Calculated properties

[GGA-PBEsol] Li5NCl2 [R-3m], Si_N, sublattice concentration 1/4: substitution energy = 3.53 eV
[DFT-LDA] AuCrS2(11-20) surface [R-3m], 7.1 Å thick film (remark: doubtful: it includes the strain energy of another functional's geometry): γ_surf = 0.83 J/m²